Calculated properties

W2CrO9 in Cmmm by SevenNet-0 (machine-learned potential) -> Hill shear modulus 70.76 GPa, E_VRH 177.2 GPa